tetragonal BaPtSnGe$_{2}$ (barium platinum tin germanide) (I4mm, #107), neutral O at an interstitial site (O$_\text{i}$), 25-atom simulation cell by HSE06 -> density of states within about 0.4 eV of the Fermi level 0.301 states/eV per atom
tetragonal BaInP (barium indium phosphide) (P4/nmm, #129), neutral Ba vacancy (V$_\text{Ba}$), 24-atom simulation cell by r2SCAN -> density of states within about 0.4 eV of the Fermi level 0.444 states/eV per atom
orthorhombic Ir$_{3}$Rh$_{3}$Ti$_{2}$ intermetallic (Pmmm, #47) by LDA -> density of states within about 0.4 eV of the Fermi level 0.812 states/eV per atom
tetragonal Au$_{15}$AgIn$_{4}$ intermetallic (P4/mmm, #123), neutral In vacancy (V$_\text{In}$) (site 2 of 2), 40-atom simulation cell by r²SCAN+SOC -> density of states within about 0.4 eV of the Fermi level 0.327 states/eV per atom
L12-ordered CoPt$_{3}$ by AM05 -> density of states within about 0.4 eV of the Fermi level 1.394 states/eV per atom, spin polarisation near the Fermi level -46.47 %, largest spin moment on one atom 1.946 μB [experiment: ordered moment = 1.64 μB (L1_2 ordered, for Co, bulk, chemically ordered, polarized neutron scattering)]
NaTi5Se8 (C2/m) by LDA -> density of states within about 0.4 eV of the Fermi level 0.723 states/eV per atom
rhombohedral Ba$_{8}$Rh$_{3}$Ag intermetallic (R$\bar{3}$m, #166) by PBEsol -> density of states within about 0.4 eV of the Fermi level 0.614 states/eV per atom
ZrGa2Al3 (C2/c) by TM -> density of states within about 0.4 eV of the Fermi level 0.350 states/eV per atom
monoclinic Pt$_{3}$Si, Ir-for-Pt substitution (Ir$_\text{Pt}$) (site 2 of 3), 1 of 24 replaced by HSE06 -> density of states within about 0.4 eV of the Fermi level 0.258 states/eV per atom
cubic V$_{6}$RhGa intermetallic (Pm$\bar{3}$, #200), neutral Rh vacancy (Vac$_\text{Rh}$), 32-atom simulation cell by PBEsol -> density of states within about 0.4 eV of the Fermi level 1.181 states/eV per atom
TiV3C2P2 (P3m1), neutral N interstitial, 32-atom cell by LDA -> density of states within about 0.4 eV of the Fermi level 0.450 states/eV per atom
Zn13Al2 (R-3m), neutral Zn vacancy (6-fold site), 30-atom cell by HISS -> density of states within about 0.4 eV of the Fermi level 0.299 states/eV per atom
tetragonal Ca$_{2}$Pd$_{3}$Al$_{4}$Ge (calcium palladium aluminum germanide) (P$\bar{4}$m2, #115), Y-for-Ca substitution (Y$_\text{Ca}$), 1 of 8 replaced by optB88-vdW -> density of states within about 0.4 eV of the Fermi level 0.461 states/eV per atom
tetragonal Nb$_{3}$W$_{2}$Mo intermetallic (P4/mmm, #123) by r2SCAN -> density of states within about 0.4 eV of the Fermi level 0.709 states/eV per atom
orthorhombic Ca$_{5}$Ag$_{2}$Al intermetallic (Fmmm, #69), neutral Al vacancy (V$_\text{Al}$), 32-atom simulation cell by rev-vdW-DF2 -> density of states within about 0.4 eV of the Fermi level 0.710 states/eV per atom
monoclinic Sc$_{2}$IrCuAl$_{4}$ intermetallic (Pm, #6) by r2SCAN -> density of states within about 0.4 eV of the Fermi level 0.400 states/eV per atom
tetragonal CaNbPd$_{6}$ intermetallic (P4/mmm, #123), neutral Pd vacancy (V$_\text{Pd}$) (next to 4 Nb and 8 Pd), 32-atom simulation cell by PBEsol (remark: doubtful) -> density of states within about 0.4 eV of the Fermi level 0.393 states/eV per atom
orthorhombic MoW$_{3}$Ru$_{10}$Cu$_{2}$ intermetallic (Imm2, #44) by PBEsol -> density of states within about 0.4 eV of the Fermi level 0.767 states/eV per atom, shear modulus (Hill average) 153.9 GPa, Young's modulus (Hill average) 397.6 GPa, highest zone-centre vibration of the computed cell 267.2 cm⁻¹, energy of mixing from W2Ru5Cu and Mo2Ru5Cu in the Amm2 structure 0.042 meV/atom, Poisson's ratio (Hill average) 0.291
tetragonal RhPd$_{8}$ intermetallic (I4/mmm, #139) by HSE06 -> density of states within about 0.4 eV of the Fermi level 1.252 states/eV per atom
Ti3Pd5 (P4/mmm), In substituting for Ti (next to 9 Pd and 5 Ti), 8.33% In by OFR2 -> density of states within about 0.4 eV of the Fermi level 0.650 states/eV per atom
rhombohedral Sc$_{4}$C$_{2}$F (R$\bar{3}$m, #166), neutral C vacancy (V$_\text{C}$), 28-atom simulation cell by HSE06 -> density of states within about 0.4 eV of the Fermi level 0.485 states/eV per atom
rhombohedral Zr$_{6}$RuIn intermetallic (R$\bar{3}$, #148), neutral In vacancy (V$_\text{In}$), 32-atom simulation cell by r2SCAN -> density of states within about 0.4 eV of the Fermi level 0.951 states/eV per atom
triclinic Pt$_{4}$Cu$_{5}$Al intermetallic (P$\bar{1}$, #2) by HSE06 -> density of states within about 0.4 eV of the Fermi level 0.237 states/eV per atom
TiCr2 (Fd-3m), Cu substituting for Cr, 1 in 16 by r²SCAN+rVV10 -> density of states within about 0.4 eV of the Fermi level 0.754 states/eV per atom
V2Ru5Ir (Amm2), neutral Ir vacancy, 32-atom cell by r²SCAN+SOC -> density of states within about 0.4 eV of the Fermi level 1.050 states/eV per atom
orthorhombic La$_{4}$Ni$_{3}$Sb$_{8}$ (lanthanum nickel antimonide) (Fmm2, #42), Pb-for-Sb substitution (Pb$_\text{Sb}$) (site 3 of 3), 1 of 16 replaced by TASK -> density of states within about 0.4 eV of the Fermi level 0.493 states/eV per atom
tetragonal La$_{4}$YSe$_{5}$ (lanthanum yttrium selenide) (I4/mmm, #139), Te-for-Se substitution (Te$_\text{Se}$) (next to 6 La), 1 of 25 replaced by LDA -> density of states within about 0.4 eV of the Fermi level 0.514 states/eV per atom
monoclinic VMoSb$_{4}$ (vanadium molybdenum antimonide) (Cm, #8), Nb-for-Mo substitution (Nb$_\text{Mo}$), 1 of 6 replaced by HSE06 -> density of states within about 0.4 eV of the Fermi level 0.298 states/eV per atom
trigonal Pt$_{2}$Ga$_{2}$Al intermetallic (P$\bar{3}$m1, #164), Si-for-Ga substitution (Si$_\text{Ga}$), 1 of 18 replaced by HISS -> density of states within about 0.4 eV of the Fermi level 0.151 states/eV per atom
NbWRuCo5 (Pmm2), neutral W-on-Nb antisite, 32-atom cell by HSE06 -> density of states within about 0.4 eV of the Fermi level 0.409 states/eV per atom
tetragonal MgIn$_{12}$Sn$_{3}$ intermetallic (P4/mmm, #123) by HSE06 -> density of states within about 0.4 eV of the Fermi level 0.387 states/eV per atom
rhombohedral Be$_{17}$Ta$_{2}$ intermetallic (R$\bar{3}$m, #166), neutral B at an interstitial site (B$_\text{i}$), 38-atom simulation cell by HSE06 -> density of states within about 0.4 eV of the Fermi level 0.141 states/eV per atom